compound & space group & case & theory & peak n-type ZT at 600 K with the lattice thermal conductivity scaled from 300 K \\
\hline
Hg$_2$MgS$_3$ & No. 44 & - & derived from AMSET without the carriers' screening of phonons (r²SCAN's bands fitted to HSE06's, with spin-orbit coupling), and from the phonons' Boltzmann equation (r²SCAN+rVV10) & 0.29 \\
InBiSe$_3$ & No. 11 & - & derived from AMSET without the carriers' screening of phonons (r²SCAN's bands fitted to HSE06's, with spin-orbit coupling), and from the phonons' Boltzmann equation (r²SCAN+rVV10) & 0.29 \\
Be$_2$GeSiP$_4$ & No. 82 & - & derived from AMSET without the carriers' screening of phonons (r²SCAN's bands fitted to HSE06's, with spin-orbit coupling), and from the phonons' Boltzmann equation (r²SCAN) & 0.0361 \\
Cu2ZnGeSe2S2 & Pmn21 & - & derived from AMSET without the carriers' screening of phonons (r²SCAN's bands fitted to HSE06's, with spin-orbit coupling), and from the phonons' Boltzmann equation (r²SCAN) & 0.136 \\
HgMgTe$_2$ & No. 160 & - & derived from AMSET without the carriers' screening of phonons (r²SCAN's bands fitted to HSE06's, with spin-orbit coupling), and from the phonons' Boltzmann equation (r²SCAN) & 0.2424 \\
AlZn$_2$AgSe$_4$ & No. 121 & - & derived from AMSET without the carriers' screening of phonons (r²SCAN's bands fitted to HSE06's, with spin-orbit coupling), and from the phonons' Boltzmann equation (r²SCAN+rVV10) & 0.181 \\
La$_2$SrTe$_4$ & No. 122 & - & derived from AMSET without the carriers' screening of phonons (r²SCAN's bands fitted to HSE06's, with spin-orbit coupling), and from the phonons' Boltzmann equation (r²SCAN+rVV10) & 0.482 \\
BeGeAsP & No. 9 & - & derived from AMSET without the carriers' screening of phonons (r²SCAN's bands fitted to HSE06's, with spin-orbit coupling), and from the phonons' Boltzmann equation (r²SCAN) & 0.084 \\
HgMg$_2$S$_3$ & No. 36 & temperature: 300 & derived from AMSET without the carriers' screening of phonons (r²SCAN's bands fitted to HSE06's, with spin-orbit coupling), and from the phonons' Boltzmann equation (r²SCAN+rVV10) & 0.125 \\
Cd$_3$HgSe$_4$ & No. 215 & - & derived from AMSET without the carriers' screening of phonons (r²SCAN's bands fitted to HSE06's, with spin-orbit coupling), and from the phonons' Boltzmann equation (r²SCAN+rVV10) & 0.321 \\
InScTe$_3$ & No. 160 & temperature: 300 & derived from AMSET without the carriers' screening of phonons (r²SCAN's bands fitted to HSE06's, with spin-orbit coupling), and from the phonons' Boltzmann equation (r²SCAN+rVV10) & 0.437 \\
Cd$_3$Te$_2$S & No. 9 & temperature: 300 & derived from AMSET without the carriers' screening of phonons (r²SCAN's bands fitted to HSE06's, with spin-orbit coupling), and from the phonons' Boltzmann equation (r²SCAN) & 0.136 \\
InSc$_3$S$_6$ & No. 141 & temperature: 600, bands: hse06, carriers: electrons, doping: 19 & derived from AMSET without the carriers' screening of phonons (r²SCAN's bands fitted to HSE06's, with spin-orbit coupling), and from the phonons' Boltzmann equation (r²SCAN) & 0.057 \\
chalcopyrite lithium indium ditelluride & - & - & derived from AMSET without the carriers' screening of phonons (r²SCAN's bands fitted to HSE06's, with spin-orbit coupling), and from the phonons' Boltzmann equation (r²SCAN+rVV10) & 0.155 \\
RhLaSe$_3$ & No. 62 & - & derived from AMSET without the carriers' screening of phonons (r²SCAN's bands fitted to HSE06's, with spin-orbit coupling), and from the phonons' Boltzmann equation (r²SCAN+rVV10) & 0.689 \\
Cd2SiS4 & I-42m & - & derived from AMSET without the carriers' screening of phonons (r²SCAN's bands fitted to HSE06's, with spin-orbit coupling), and from the phonons' Boltzmann equation (r²SCAN) & 0.076 \\
Zn$_3$LaAs$_3$ & No. 62 & - & derived from AMSET without the carriers' screening of phonons (r²SCAN's bands fitted to HSE06's, with spin-orbit coupling), and from the phonons' Boltzmann equation (r²SCAN) & 0.52 \\
Hg2CdZnS4 & I-42m & - & derived from AMSET without the carriers' screening of phonons (r²SCAN's bands fitted to HSE06's, with spin-orbit coupling), and from the phonons' Boltzmann equation (r²SCAN+rVV10) & 0.283 \\
GaCuSeS & No. 9 & temperature: 300 & derived from AMSET without the carriers' screening of phonons (r²SCAN's bands fitted to HSE06's, with spin-orbit coupling), and from the phonons' Boltzmann equation (r²SCAN) & 0.109 \\
MgZn4Se5 & P3m1 & - & derived from AMSET without the carriers' screening of phonons (r²SCAN's bands fitted to HSE06's, with spin-orbit coupling), and from the phonons' Boltzmann equation (r²SCAN+rVV10) & 0.0326 \\
Al$_2$SbP & No. 122 & - & derived from AMSET without the carriers' screening of phonons (r²SCAN's bands fitted to HSE06's, with spin-orbit coupling), and from the phonons' Boltzmann equation (r²SCAN) & 0.112 \\
AgCuCdSiSe4 & I-4 & - & derived from AMSET without the carriers' screening of phonons (r²SCAN's bands fitted to HSE06's, with spin-orbit coupling), and from the phonons' Boltzmann equation (r²SCAN) & 0.428 \\
Hg$_2$GeSe$_4$ & No. 82 & - & derived from AMSET without the carriers' screening of phonons (r²SCAN's bands fitted to HSE06's, with spin-orbit coupling), and from the phonons' Boltzmann equation (r²SCAN+rVV10) & 0.323 \\
In$_5$CuSe$_4$S$_4$ & No. 111 & - & derived from AMSET without the carriers' screening of phonons (r²SCAN's bands fitted to HSE06's, with spin-orbit coupling), and from the phonons' Boltzmann equation (r²SCAN) & 0.12 \\